{"compound": "AcGaGe", "space_group": "I-4m2", "method": "r2SCAN", "crystallographic density D_x [g/cc]": 7.97, "energy above the convex hull of competing phases [meV/atom]": 19, "atomization energy per atom [eV per atom]": 4.18, "density of states at the Fermi energy [per eV per atom]": 0.32}
{"compound": "PbHfO4", "space_group": "Cmmm", "method": "r2SCAN", "crystallographic density D_x [g/cc]": 9.36, "energy above the convex hull of competing phases [meV/atom]": 30, "atomization energy per atom [eV per atom]": 5.78}
{"compound": "Gd2Cu3", "space_group": "I4/mmm", "method": "r2SCAN", "crystallographic density D_x [g/cc]": 8.78, "energy above the convex hull of competing phases [meV/atom]": 90, "atomization energy per atom [eV per atom]": 4.05, "density of states at the Fermi energy [per eV per atom]": 0.57}
{"compound": "Ca2H3Br", "space_group": "P-3m1", "method": "r2SCAN", "crystallographic density D_x [g/cc]": 3.01, "energy above the convex hull of competing phases [meV/atom]": 14, "atomization energy per atom [eV per atom]": 3.17}
{"compound": "BiGaO3", "space_group": "Pcca", "method": "r2SCAN", "crystallographic density D_x [g/cc]": 7.80, "energy above the convex hull of competing phases [meV/atom]": 16, "atomization energy per atom [eV per atom]": 4.41}
{"compound": "Th2N2Se", "space_group": "P-3m1", "experimental value": "density 9.43 g/cm³ (Ce2O2S type, X-ray density, X-ray diffraction)", "method": "r2SCAN", "crystallographic density D_x [g/cc]": 9.32, "energy above the convex hull of competing phases [meV/atom]": -305, "atomization energy per atom [eV per atom]": 7.00}
{"compound": "SmNiGe", "space_group": "Pnma", "method": "r2SCAN", "crystallographic density D_x [g/cc]": 8.45, "density of states at the Fermi energy [per eV per atom]": 0.718}
{"compound": "Ba2ZnAsN", "space_group": "P21/m", "method": "r²SCAN+rVV10", "crystallographic density D_x [g/cc]": 5.54, "energy above the convex hull of competing phases [meV/atom]": -38, "atomization energy per atom [eV per atom]": 3.77}